At the r²SCAN+rVV10 level, gallium selenide in C2/m shows a vibrational free energy (50 K) of 29 meV/atom, a vibrational free energy (100 K) of 25 meV/atom, a vibrational free energy (200 K) of 4 meV/atom, a vibrational free energy (298 K) of -28 meV/atom, a vibrational free energy (600 K) of -168 meV/atom and a vibrational free energy (1000 K) of -413 meV/atom.
According to r²SCAN+U+rVV10, CrLiBr4 in P2/m has a vibrational free energy (50 K) of 29 meV/atom, a vibrational free energy (100 K) of 25 meV/atom, a vibrational free energy (200 K) of 4 meV/atom, a vibrational free energy (298 K) of -28 meV/atom, a vibrational free energy (600 K) of -169 meV/atom and a vibrational free energy (1000 K) of -414 meV/atom.
According to DFT (r2SCAN), PrLiO2 in P21/c has a vibrational free energy (50 K) of 59 meV/atom, a vibrational free energy (100 K) of 58 meV/atom, a vibrational free energy (200 K) of 49 meV/atom, a vibrational free energy (298 K) of 32 meV/atom, a vibrational free energy (600 K) of -58 meV/atom and a vibrational free energy (1000 K) of -234 meV/atom.
At the r²SCAN+U level, TiMnCa2O6 in P21/c shows a vibrational free energy (50 K) of 67 meV/atom, a vibrational free energy (100 K) of 67 meV/atom, a vibrational free energy (200 K) of 59 meV/atom, a vibrational free energy (298 K) of 45 meV/atom, a vibrational free energy (600 K) of -35 meV/atom and a vibrational free energy (1000 K) of -196 meV/atom.